Calculated properties

compound, space group, case, method, remark, electron affinity χ [eV]
Sc2Te3, "Fddd, orthorhombic", "(001) facet, film 12.2 angstroms in thickness", r2SCAN meta-GGA, -, 4.3
Zn2Cd3S2Te3, "Imm2, orthorhombic", "(100) facet, film 6.4 angstroms in thickness", HSE06 hybrid DFT, -, 3.7
KNaPdSe2, Cmc21, "(110) surface, 14.3 Å film", r2SCAN meta-GGA, -, 3.7
PdY2As2, "P63mc, hexagonal", "(11-20) facet, film 4.2 angstroms in thickness", HSE06 hybrid DFT, doubtful: this k-mesh is coarse for a metal, 3.3